Calculated properties

At the r2SCAN on HSE06 geometries level, the S<sub>P</sub>-O<sub>P</sub> associate in ZB InP (charge +1, spin 1/2, about Cs symmetry, nucleus: P with 4 In at 2.55 to 2.58 Å, 2.58 Å from the atom with the most spin, mean of 2 alike) (remark: this charge is never the stable one) shows a N↑ − N↓ in the atom's Voronoi cell of 0.050 electrons.
At the DD-PBE0 on HSE06 geometries level, the Li<sub>i</sub>-Au<sub>Si</sub> associate in diamond cubic Si [No. 227] (charge -1, spin 1/2, about C1 symmetry, nucleus: Si with 4 Si at 2.33 to 2.36 Å, 5.92 Å from the atom with the most spin) shows a N↑ − N↓ in the atom's Voronoi cell of 0.026 electrons.
At the HSE06 level, F on O's site next to a vacancy of O in HfSiO4 [I41/amd] (charge -2, spin 1/2, about Cs symmetry, nucleus: Hf with 6 O at 2.09 to 2.33 Å and 1 F at 2.23 Å, 3.4 Å from the atom with the most spin) shows a N↑ − N↓ in the atom's Voronoi cell of 0.024 electrons and a d contribution to the site's PAW-sphere spin magnetisation of 0.017 electrons.
According to PBEsol on HSE06 geometries, the F<sub>i</sub>-S<sub>O</sub> associate in low quartz (SiO<sub>2</sub>) (charge 0, spin 1/2, about C1 symmetry, nucleus: F with 1 Si at 1.60 Å, part of the defect, 4.23 Å from the atom with the most spin) has a N↑ − N↓ in the atom's Voronoi cell of 0.002 electrons.
According to PBEsol on HSE06 geometries, Ca<sub>Ga</sub> in β-Ga<sub>2</sub>O<sub>3</sub> (charge +1, spin 1, on the Ga site with 6 O at a mean 2.00 Å, about C1 symmetry, nucleus: Ga with 4 O at 1.81 to 1.88 Å, 3.59 Å from the atom with the most spin) has a N↑ − N↓ in the atom's Voronoi cell of -0.002 electrons.
At the r2SCAN on HSE06 geometries level, Os<sub>Hf</sub> in m-HfO<sub>2</sub> (charge -1, spin 1/2, about C1 symmetry, nucleus: Hf with 7 O at 2.03 to 2.26 Å, 3.33 Å from the atom with the most spin) shows a N↑ − N↓ in the atom's Voronoi cell of 0.001 electrons.
At the PBEsol on HSE06 geometries level, Mn<sub>Hf</sub> in hafnium zirconium oxide (HfZrO<sub>4</sub>) [No. 7] (polar orthorhombic phase, Hf and Zr in alternate (001) planes, charge +1, spin 2, about C1 symmetry, nucleus: Hf with 7 O at 2.02 to 2.35 Å, 3.32 Å from the atom with the most spin) (remark: a state with opposed spins is lower; the ground state is unsure) shows a N↑ − N↓ in the atom's Voronoi cell of 0.003 electrons.
At the PBEsol on HSE06 geometries level, the Si<sub>Zr</sub>-C<sub>O</sub> associate in monoclinic ZrO<sub>2</sub> (charge -1, spin 1/2, on the O site with 4 Zr at a mean 2.21 Å, about C1 symmetry, nucleus: Si with 3 O at 1.66 to 1.73 Å and 1 C at 1.86 Å, part of the defect, 1.86 Å from the atom with the most spin) (remark: this charge is never the stable one) shows a N↑ − N↓ in the atom's Voronoi cell of 0.005 electrons.
According to DD-PBE0 on HSE06 geometries, Pd<sub>Al</sub> in wurtzite AlN (charge +2, spin 1/2, about Cs symmetry, nucleus: Pd with 4 N at 1.96 to 2.00 Å, part of the defect and with the most spin) has a N↑ − N↓ in the atom's Voronoi cell of 0.334 electrons.
According to DD-PBE0 on HSE06 geometries, Ag on Si's site in 4H-SiC [P63mc] (4H polytype, charge 0, spin 3/2, on the hexagonal site of Si, about C3v symmetry, nucleus: Si with 4 C at 1.88 to 1.89 Å, 6.18 Å from the atom with the most spin, mean of 3 alike) has a N↑ − N↓ in the atom's Voronoi cell of 0.005 electrons.
According to DD-PBE0 on HSE06 geometries, the N<sub>O</sub>-C<sub>N</sub> associate in sinoite (Si<sub>2</sub>N<sub>2</sub>O) (charge +1, spin 1/2, about C1 symmetry, nucleus: Si with 1 O at 1.62 Å and 3 N at 1.72 to 1.76 Å, 5.57 Å from the atom with the most spin) has a N↑ − N↓ in the atom's Voronoi cell of 0.004 electrons.
According to DD-PBE0 on HSE06 geometries, Ir<sub>i</sub> in β-Si<sub>3</sub>N<sub>4</sub> [No. 176] (charge +2, spin 1/2, about Ci symmetry, nucleus: Ir with 6 N at 2.26 to 2.54 Å, part of the defect and with the most spin) has a N↑ − N↓ in the atom's Voronoi cell of 0.741 electrons.
According to r2SCAN on HSE06 geometries, interstitial Mn in diamond-cubic Ge [Fd-3m] (at the measured lattice, charge +1, spin 2, about C3v symmetry, nucleus: Ge with 4 Ge at 2.44 to 2.45 Å, 6.32 Å from the atom with the most spin, mean of 6 alike) has a N↑ − N↓ in the atom's Voronoi cell of -0.003 electrons.
At the HSE06 level, vanadium on the Sn site in rutile SnO<sub>2</sub> [No. 136] (charge 0, spin 1/2, about D2h symmetry, nucleus: Sn with 6 O at 2.05 to 2.08 Å, 3.17 Å from the atom with the most spin, mean of 2 alike) shows a N↑ − N↓ in the atom's Voronoi cell of 0.008 electrons, a l = 0 projected spin population in the atom's PAW sphere of 0.009 electrons, a p contribution to the site's PAW-sphere spin magnetisation of 0.004 electrons and a d contribution to the site's PAW-sphere spin magnetisation of 0.001 electrons.
At the PBEsol on HSE06 geometries level, the N<sub>O</sub>-Al<sub>La</sub> associate in hexagonal La<sub>2</sub>O<sub>3</sub> [No. 164] (charge 0, spin 1/2, on the O site with 6 La at a mean 2.73 Å, about Cs symmetry, nucleus: La with 6 O at 2.36 to 2.85 Å and 1 N at 2.75 Å, 2.75 Å from the atom with the most spin, mean of 2 alike) (remark: this charge is never the stable one) shows a N↑ − N↓ in the atom's Voronoi cell of -0.003 electrons.
According to HSE06, the O<sub>i</sub>-Ge<sub>Y</sub> associate in C-type Y<sub>2</sub>O<sub>3</sub> (charge +2, spin 1/2, on the Y site with 6 O at a mean 2.28 Å, about C1 symmetry, nucleus: Y with 6 O at 2.21 to 2.41 Å, 2.33 Å from the atom with the most spin) has a N↑ − N↓ in the atom's Voronoi cell of -0.006 electrons, a l = 0 projected spin population in the atom's PAW sphere of -0.001 electrons, a p contribution to the site's PAW-sphere spin magnetisation of -0.004 electrons and a d contribution to the site's PAW-sphere spin magnetisation of -0.007 electrons.
At the r2SCAN on HSE06 geometries level, the V<sub>C</sub>-S<sub>C</sub> associate in cubic diamond (C) (charge -1, spin 1/2, about D3d symmetry, nucleus: C with 3 C at 1.52 to 1.55 Å and 1 S at 1.97 Å, 1.97 Å from the atom with the most spin, mean of 6 alike) shows a N↑ − N↓ in the atom's Voronoi cell of 0.088 electrons.
At the r2SCAN on HSE06 geometries level, Rh on Mg's site in MgO [Fm-3m] (charge +2, spin 1/2, about D4h symmetry, nucleus: Rh with 6 O at 1.99 to 2.04 Å, part of the defect and with the most spin) shows a N↑ − N↓ in the atom's Voronoi cell of 0.659 electrons.
At the PBEsol on HSE06 geometries level, the H<sub>i</sub>-F<sub>O</sub> associate in zircon (ZrSiO<sub>4</sub>) (charge +1, spin 1/2, about C1 symmetry, nucleus: F with 1 Si at 1.66 Å and 2 Zr at 2.35 to 2.54 Å, part of the defect, 2.35 Å from the atom with the most spin) (remark: this charge is never the stable one) shows a N↑ − N↓ in the atom's Voronoi cell of 0.033 electrons.
At the HSE06 level, the S<sub>As</sub>-Ga<sub>As</sub> associate in ZB GaAs (charge 0, spin 1/2, about C1 symmetry, nucleus: Ga with 4 Ga at 2.37 to 2.52 Å, part of the defect and with the most spin) (remark: sensitive to the k-mesh) shows a N↑ − N↓ in the atom's Voronoi cell of 0.240 electrons, a p contribution to the site's PAW-sphere spin magnetisation of 0.204 electrons and a d contribution to the site's PAW-sphere spin magnetisation of 0.012 electrons.
According to HSE06, Be on Ga's site next to Ca on Ga's site in wurtzite GaN [P63mc] (charge -1, spin 1/2, about C1 symmetry, nucleus: Ga with 4 N at 1.92 to 1.96 Å, 1.96 Å from the atom with the most spin) has a N↑ − N↓ in the atom's Voronoi cell of -0.007 electrons, a l = 0 projected spin population in the atom's PAW sphere of -0.005 electrons, a p contribution to the site's PAW-sphere spin magnetisation of -0.012 electrons and a d contribution to the site's PAW-sphere spin magnetisation of 0.008 electrons.
According to PBEsol on HSE06 geometries, the Mg<sub>Al</sub>-La<sub>Al</sub> associate in alpha-Al<sub>2</sub>O<sub>3</sub> (charge 0, spin 1/2, about C1 symmetry, nucleus: La with 10 O at 2.14 to 3.01 Å, part of the defect, 4.1 Å from the atom with the most spin) has a N↑ − N↓ in the atom's Voronoi cell of 0.044 electrons.